Computed values

1. L12 FeNi₃, -1% equibiaxial strain in (001): CHGNet 0.3.0 (machine-learned potential) strain energy 0.800 meV per atom, half-trace of the in-plane stress tensor (compression negative) -1.152 GPa
2. Al₂NP in #156: PET-OMAD-S (machine-learned potential) V/N 15.0 Å^3/atom
3. Na₂Nb₃S₆ in #155: DFT-PBEsol V/N 19.0 Å^3/atom
4. 6H-silicon carbide: DFT-HSE06 calculated energy gap 2.97 eV [expt.: band gap 3.02 eV (6H, 0 K, indirect)]